{"formula": "CoSi2", "sg": "Fm-3m", "case": "cleavage through a sheet of O on Si sites in the (111) plane, fluorite-type structure, 2.05 O per nm² or 1 per 4 primitive cells of the plane, neutral cell, cut between atomic planes 1.53 Å apart, with Si outermost on both sides", "xc": "PBEsol on rescaled r2SCAN geometries", "remark": "not checked against measurements; may be of another magnetic state", "change in the relaxed work of separation per O atom (its segregation energy from the crystal to the new surface, negative if it embrittles) [eV]": -1.64, "relative change in the relaxed work of separation (from the pure crystal's) [%]": -15.7, "relaxed work of separation (both faces together) [J/m²]": 2.89}